Calculated properties

Within PET-OMat-S (machine-learned potential), Ge7C3 [Imm2] (remark: without LO-TO splitting) is found to have a top zone-centre optical mode of 581 cm⁻¹.
AcAgOS [P4/nmm] was studied in PBEsol (remark: without LO-TO splitting), where its top zone-centre optical mode equals 441 cm⁻¹.
Within MACE-MPA-0 (machine-learned potential), triclinic scandium dioxide (ScO₂) [P1̄] (uniaxial [001] strain of +1%) (remark: without LO-TO splitting) is found to have a top zone-centre optical mode of 1006 cm⁻¹.
AlB2-type NbB2 [P6/mmm] (-0.8% biaxial strain in the (10-10) plane) was studied in r2SCAN (remark: without LO-TO splitting), where its top zone-centre optical mode equals 821 cm⁻¹.